First-principles data

CdGaSn$_{2}$ in P4/mmm, No. 123 was studied in HSE06 (remark: doubtful: it includes the strain energy of another functional's geometry), where its E$_{form}$ equals 0.13 eV per atom.

CuPS$_{3}$ in P4$_{2}$/mnm, No. 136 (+2.4% uniaxial strain along [001]) was studied in PBEsol, where its energy difference ΔE with respect to the unstrained lattice equals 2.107 meV per atom and its uniaxial stress (+ tensile, − compressive) equals 1.417 GPa.

AgSc$_{2}$In in Pmmm, No. 47 was studied in HSE06, where its shear sound speed (polycrystalline) equals 2.758 km/s and its Debye temperature from elastic constants equals 328.7 K.

Hf$_{4}$CN$_{3}$ in Pmmm, No. 47 was studied in PBEsol, where its density of states N(E) averaged over approximately E$_{F}$ ± 0.2 eV equals 0.287 states/eV per atom, its Voigt–Reuss–Hill shear modulus equals 180.8 GPa, its Young's modulus E in the Hill approximation equals 444.8 GPa, its ν$_{VRH}$ equals 0.230, its longitudinal acoustic velocity (polycrystalline average) equals 6.132 km/s and its shear sound speed (polycrystalline) equals 3.630 km/s.

mercury oxide in P3$_{2}$21, No. 154 was studied in r²SCAN+D3(BJ), where its E$_{form}$ equals -0.40 eV per atom. When it is measured, the formation enthalpy is -21.4 kcal/mol, or -0.464 eV/atom (hexagonal, 298 K).

Within r²SCAN+rVV10, MgFeF$_{6}$ in R$\bar{3}$, No. 148 (+1.6% biaxial strain in the (0001) plane) is found to have a density of states N(E) averaged over approximately E$_{F}$ ± 0.2 eV of 0.624 states/eV per atom, a spin polarization near the Fermi level of 100 %, a highest spin moment of any atom of 3.389 μ_B, an energy difference ΔE with respect to the unstrained lattice of 0.562 meV per atom and a mean in-plane stress σ$_{∥}$ (positive = tensile) of 0.583 GPa.

CaH4S2Br2 in C2/m was studied in HSE06, where its average volume per atom equals 23.5 Å³/atom.

Within HISS, Nb$_{2}$Ir$_{3}$Pt$_{3}$ in Fmmm, No. 69 is found to have a calculated E$_{gap}$ of 0.00 eV.

Within SCAN+rVV10, In$_{2}$N in R$\bar{3}$m, No. 166 is found to have an average volume per atom of 17.1 Å³/atom.

Within AM05, Ta$_{2}$Mn$_{2}$Ir$_{3}$Rh in Fmmm, No. 69 is found to have a magnetic moment of 0.71 μB/atom.

NaLiAg$_{2}$HfS$_{4}$ in P$\bar{4}$2m, No. 111 was studied in GW (G₀W₀@r²SCAN), where its calculated minimum vertical band gap equals 3.808 eV.

Within PBEsol, TlTeS in P1 (+1.5% biaxial strain in the (001) plane) (remark: doubtful) is found to have a direction-averaged optical dielectric constant of 17.53 and an orientationally averaged refractive index in the long-wavelength limit of 4.187.

Within HSEsol, MgCaNi2P2 in P-3m1 is found to have a density of states N(E) averaged over approximately E$_{F}$ ± 0.2 eV of 0.287 states/eV per atom.

Within LDA, strontium difluoride in Pnma, No. 62 is found to have a frequency of the lowest Γ-point optical mode (negative values denote imaginary frequencies) of 61.93 cm-1.

Within MACE-MPA-0 (machine-learned potential), W$_{4}$Nb$_{3}$ in R3m, No. 160 is found to have an average volume per atom of 16.9 Å³/atom.

Within HSE06, Rh$_{2}$InSn in P4/mmm, No. 123 is found to have an E$_{form}$ of -0.59 eV per atom.